Formula; Space group; System; expt.; Method; Result
Mg1 Pd2 Pt1; P4/mmm; Cu-on-Pd substitution, 1 out of 16; -; DFT-r2SCAN; "a-axis lattice constant 3.939 Å; unit-cell edge length c 3.889 Å; mean dopant–neighbour distance over the 12 closest atoms 2.744 Å; change in average atomic volume -0.617 %"
Li5 Tl2; R3̄m; Cd-on-Tl substitution, 1 out of 8; -; DFT-r2SCAN; "a-axis lattice constant 4.671 Å; unit-cell edge length c 20.30 Å; mean dopant–neighbour distance over the 14 closest atoms 3.074 Å; change in average atomic volume -0.243 %"
Cr1 Fe2 Ni9; P4/mmm; -; -; DFT-PBEsol; "a-axis lattice constant 3.488 Å; unit-cell edge length c 10.48 Å"
Rh3Ni2CuAl6; C2/m; Pd substituting for Rh (site 1 of 2), 1 in 9; -; DFT-r2SCAN; "a-axis lattice constant 8.351 Å; lattice parameter b 5.887 Å; unit-cell edge length c 6.599 Å; mean dopant–neighbour distance over the 8 closest atoms 2.570 Å; change in average atomic volume 0.403 %"
Ge11 Si2 Sn1; Cm; -; -; DFT-r2SCAN; "a-axis lattice constant 6.984 Å; lattice parameter b 4.032 Å; unit-cell edge length c 23.19 Å"
ZrNi2Ge3; I4/mmm; -; -; DFT-r2SCAN; "a-axis lattice constant 3.917 Å; unit-cell edge length c 23.91 Å"
Ag2 Ca1 Si2; I4/mmm; -; -; DFT-r2SCAN; "a-axis lattice constant 4.252 Å; unit-cell edge length c 10.54 Å"
delafossite ScCuO2; R-3m; -; a = 3.22, c = 17.099 Å (delafossite); DFT-r2SCAN; "a-axis lattice constant 3.223 Å; unit-cell edge length c 17.10 Å"
S5 Se2 Zn7; Imm2; -; -; DFT-HSE06; "a-axis lattice constant 3.892 Å; lattice parameter b 27.25 Å; unit-cell edge length c 5.499 Å"
TiPd2Zn; I4/mmm; Cd substituting for Zn, 11.1% Cd; -; DFT-r2SCAN; "a-axis lattice constant 3.971 Å; unit-cell edge length c 7.454 Å; mean dopant–neighbour distance over the 12 closest atoms 2.799 Å; change in average atomic volume 1.100 %"
Te4 Ti1 Zr1; P2/m; Ga-on-Ti substitution, 1 out of 4; -; r2SCAN+rVV10; "a-axis lattice constant 6.626 Å; lattice parameter b 3.916 Å; unit-cell edge length c 6.801 Å; mean dopant–neighbour distance over the 6 closest atoms 2.847 Å; change in average atomic volume 1.165 %"
GaAl3Sb4; I-42m; -; -; DFT-r2SCAN; "a-axis lattice constant 6.167 Å; unit-cell edge length c 12.33 Å"
Ru1 Se4 W2; P1̄; -; -; DFT-HSE06; "a-axis lattice constant 6.666 Å; lattice parameter b 6.673 Å; unit-cell edge length c 6.830 Å; density 8.627 g/cm³; average nearest-neighbour interatomic distance 2.494 Å; shortest nearest-neighbor distance 2.467 Å"
As1 Ru1 Se1; P2₁/c; -; -; DFT-r2SCAN; "a-axis lattice constant 6.104 Å; lattice parameter b 6.088 Å; unit-cell edge length c 6.172 Å"
Ga1 In1 Mg1 O4; Imma; -; -; DFT-r2SCAN; "a-axis lattice constant 6.032 Å; lattice parameter b 6.147 Å; unit-cell edge length c 8.548 Å"
Ge2 Si9 Sn1; Cm; -; -; DFT-r2SCAN; "a-axis lattice constant 17.18 Å; lattice parameter b 3.938 Å; unit-cell edge length c 7.875 Å"